{"compound": "Q³ α-cristobalite SiO2(101) surface (4.9 SiOH nm⁻²)", "system": "band of the O-H stretch of weakly hydrogen-bonded OH bonded to Si (the higher in wavenumber of 2 such; 2 modes per cell) at the reacting site before the step O-H* + GaMe3 → O-GaMe2* + CH4, A_cell = 1.6 nm²", "method": "rev-vdW-DF2", "remark": "such values missed their lab check in r2SCAN+rVV10", "intensity-weighted band center in the harmonic approximation [1/cm]": 3622}
{"compound": "cubic Sc2O3", "space_group": "Ia-3", "system": "V(Sc)-N(O) complex, charge +1, C1 symmetry, local vibrational mode: the 2nd highest of 2, an asymmetric O-N-O stretch", "method": "RPBE at r²SCAN's lattice", "remark": "its lab check passed, but had no case like this", "ω_harm [1/cm]": 840}
{"compound": "bare Si(001)-2×1", "system": "band of the wag of AsH2 bonded to Si (one mode per cell) at the reacting site after the step AsH3(g) → AsH2* + H* (at the two atoms of one dimer (bare Si and bare Sn)), A_cell = 2.4 nm²", "method": "r²SCAN+rVV10", "remark": "the product may have lower forms", "harmonic vibrational wavenumber ν̃ [1/cm]": 596, "ν̃_harm with H replaced by ²H [1/cm]": 443}
{"compound": "a-Si3N4 surface model with NH2 and NH terminations (areal densities of 4.3 and 4.3 nm⁻², respectively)", "system": "gain peak (mostly the symmetric N-H stretch of hydrogen-bonded NH2 bonded to Si) in the infrared difference spectrum (after less before, reacting groups only, field normal to the surface, 20 cm-1 line width) of the step N-H* + HfCl4 → N-HfCl3* + HCl, A_cell = 1.2 nm²", "method": "r²SCAN+rVV10", "remark": "such values missed their lab check in r2SCAN+rVV10; one small patch, and a learned potential made the glass; the product may have lower forms", "harmonic vibrational wavenumber ν̃ [1/cm]": 3494}
{"compound": "a-InGaZnO4 with 6.9 surface OH sites per nm²", "system": "band of the bend of OH bonded to Ga and In (the higher in wavenumber of 2 such; one mode per cell) at the reacting site after the step O-H* + O-Si(SiCl3)Cl2* → (O)2Si(SiCl3)Cl* + HCl (earlier: Si2Cl6 binds at O-H and loses Cl as HCl; SiCl3 = trichlorosilyl), A_cell = 1.2 nm²", "method": "rev-vdW-DF2", "remark": "such values missed their lab check in r2SCAN+rVV10; one small patch, and a learned potential made the glass; the product may have lower forms", "harmonic vibrational wavenumber ν̃ [1/cm]": 948}
{"compound": "hydroxylated h-La2O3(0001) slab carrying 10.0 OH groups per nm²", "system": "band of the bend of OH bonded to two La (mixed with the bend of OH bonded to three La; one mode per cell) at the reacting site after the step O-H* + MoO2Cl2 → O-MoO2Cl* + HCl, A_cell = 1.2 nm²", "method": "r²SCAN+rVV10", "remark": "such values missed their lab check in r2SCAN+rVV10; one of several forms of this termination; the product may have lower forms; less sure, as it couples to atoms that were held", "harmonic vibrational wavenumber ν̃ [1/cm]": 496, "ν̃_harm with H replaced by ²H [1/cm]": 360}
{"compound": "hydroxylated m-HfO2(001) with 7.6 bridging OH/nm²", "system": "band of the Hf-Cl stretch of Cl bonded to Hf (the higher in wavenumber of 2 such; one mode per cell) at the reacting site before the step O-H* + O-HfCl3* → (O)2HfCl2* + HCl (earlier: HfCl4 binds at O-H and loses Cl as HCl; one surface proton had also moved), A_cell = 1.1 nm²", "method": "rev-vdW-DF2", "remark": "such values missed their lab check in r2SCAN+rVV10", "harmonic vibrational wavenumber ν̃ [1/cm]": 337}
{"compound": "bare Mo(110)", "system": "band of the In-C stretch of CH3 bonded to In (one mode per cell) at the reacting site after the step InMe3 → InMe2* + Me*, 1.1 nm² cell", "method": "r²SCAN+rVV10", "remark": "such values missed their lab check in r2SCAN+rVV10; the product may have lower forms", "harmonic vibrational wavenumber ν̃ [1/cm]": 492, "ν̃_harm with H replaced by ²H [1/cm]": 453}